DFT results

When a BaPtBi3(010) slab [Pmn21, #31] (6.5 Å slab) is calculated with vdW-DF3-opt2, the work function is 3.52 eV.

When K2InBiBr6 [R3, #146] is calculated with GW (G₀W₀@r2SCAN), the calculated widest gap near the Fermi level is 3.198 eV and the calculated gap between filled and empty levels is 3.198 eV.

When a sheet of GeAs2 [Pbam] (1 layer) is calculated with rVV10, the hole mass (harmonic mean over directions) is 0.617 m_e.

When a neutral vacancy on the selenium sublattice (V_Se) (site 6 of 7) in W2Re2SSe7 [P1, #1] (periodic cell with 24 atoms) is calculated with mTASK, the density of states within about 0.4 eV of the Fermi level is 0.278 states/eV per atom.

We ran DFT (r2SCAN) on antimony on the sulfur site (Sb_S) (site 1 of 2) in UScS3 [Cmcm, #63] (with 5.56% antimony) and found that its density of states within about 0.4 eV of the Fermi level is 0.478 states/eV per atom, its spin polarisation near the Fermi level is 74.18 %, its net spin moment of the cell is 15.74 μB and its largest spin moment on one atom is 2.540 μB.

When a neutral C interstitial in SrZn [Pnma] (32-atom cell) is calculated with vdW-DF3-opt2, the density of states within about 0.4 eV of the Fermi level is 0.816 states/eV per atom.

We ran PBEsol+D3(BJ) on tin on the indium site (Sn_In) (site 3 of 3) in Cu4In3AlSe8 [P1, #1] (1 of 6 replaced) (remark: doubtful: it includes the strain energy of another functional's geometry) and found that its substitution energy is 0.95 eV.

When a neutral vacancy on the selenium sublattice (V_Se) (site 3 of 3) in HfZrSSe3 [P2/m, #10] (24-atom simulation cell, with respect to the elemental phases) is calculated with r2SCAN+rVV10, the formation energy is 3.88 eV.

We ran r2SCAN+SOC on lead on the tin site (Pb_Sn) in CaLaPt4Sn2 [P-6m2, #187] (1 of 8 replaced) and found that its substitution energy is 0.84 eV.

When a neutral tantalum antisite on the titanium site (Ta_Ti) in Ti2TaSn [P4/mmm, #123] (32-atom simulation cell, with respect to the elemental phases) is calculated with DFT-PBEsol, the formation energy is 0.38 eV.

When Heusler-type trimanganese silicide is calculated with PBEsol+DMFT, the largest lasting moment of a d shell in the paramagnet is 2.241 μB and the largest instantaneous moment of a d shell is 2.709 μB.

We ran DFT-PBEsol on YTa3N6 [P21/m, #11] and found that its bulk modulus is 259 GPa.

We ran DFT (r2SCAN) on Ca3Mg4 [P63/m] and found that its lattice constant a is 9.517 Å, its lattice constant c is 5.453 Å, its density is 1.689 g/cm³, its mean distance to the nearest neighbour is 3.344 Å and its shortest distance between two atoms is 3.258 Å.

When an ultrathin sheet of InAlS3 [Cmc21, #36] (3L) is calculated with rVV10, the ionization energy is 6.87 eV.

When Sr4ScTi3O12 [Im-3m] is calculated with DFT-PBEsol, the density of states within about 0.4 eV of the Fermi level is 0.360 states/eV per atom.

We ran LAK on Ta2CoIrGe2 [Pmc21] and found that its calculated band gap is 0.00 eV.

We ran DFT-PBEsol on Sc3Te4 [C2/m, #12] and found that its formation energy is -1.26 eV per atom.

When Cs2GeF2Cl4 [I4/mmm, #139] is calculated with DFT-PBEsol (remark: without LO-TO splitting), the highest zone-center phonon is 572 cm⁻¹.

We ran DFT-PBEsol on a neutral O interstitial in Ir4Zn3Si [I4/mmm] (32-atom cell) and found that its density of states within about 0.4 eV of the Fermi level is 0.343 states/eV per atom.

When the (11-20) surface of NaCuBrI [P3m1] (4.3 Å film) is calculated with AM05, the calculated band gap is 2.87 eV.

When an ultrathin sheet of TiMo2S6 [Cm, #8] (1L) is calculated with HISS, the calculated smallest direct gap is 0.731 eV.

We ran r2SCAN+D3(BJ)-ATM on Sc4CSe3 [Cmmm, #65] and found that its density of states within about 0.4 eV of the Fermi level is 0.344 states/eV per atom.

We ran WC on sodium on the strontium site (Na_Sr) (next to 6 Au and 12 Pd) in Sr2Pd5Au5 [Pmmm, #47] (1 of 4 replaced) (remark: doubtful: it includes the strain energy of another functional's geometry) and found that its substitution energy is 2.43 eV.

When the (100) surface of NbRhNi [Amm2] (5.8 Å film) is calculated with MS0, the work function is 4.35 eV.

We ran DFT-PBEsol on MgSc3Ir2 [P4/mmm] and found that its volume is 18.9 Å³ per atom.

We ran DFT-PBEsol on zirconium on the titanium site (Zr_Ti) (site 3 of 4) in TiVO3 [P1, #1] (1 of 8 replaced) (remark: not the ground state; doubtful) and found that its substitution energy is -0.10 eV.

We ran DFT-PBEsol on BaPdSbO6 [P312] and found that its lattice constant a is 5.253 Å, its lattice constant c is 5.769 Å, its density is 5.558 g/cm³, its mean distance to the nearest neighbour is 2.053 Å and its shortest distance between two atoms is 1.972 Å.

When the (001) surface of BeP2 [C2/c] (11.2 Å film) is calculated with hybrid DFT (HSE06), the electron affinity is 3.49 eV.

We ran EAM (force field) on Mo2WPt6CuNi2 [Cmmm, #65] and found that its shear modulus (Hill average) is 41.86 GPa, its Young's modulus (Hill average) is 117.1 GPa, its highest zone-centre vibration of the computed cell is 211.0 cm⁻¹, its energy of mixing from Mo2WPt6Cu3 and Mo2WPt6Ni3 in the Cmmm structure is 0.934 meV/atom, its Poisson's ratio (Hill average) is 0.398 and its longitudinal speed of sound in a polycrystal is 3.861 km/s.

We ran hybrid DFT (HSE06) on Cd7ZnSe8 [Cm, #8] and found that its lattice constant a is 29.12 Å, its lattice constant b is 4.302 Å and its lattice constant c is 7.464 Å.

We ran DFT (r2SCAN) on a L12 VRh3(311) slab (4.5 Å slab) and found that its work function is 4.87 eV.

When a Zr2Co2Sn(100) slab [P4/mbm, #127] (14.2 Å slab) is calculated with DFT (LDA) (remark: doubtful: it includes the strain energy of another functional's geometry), the surface energy is 2.02 J/m².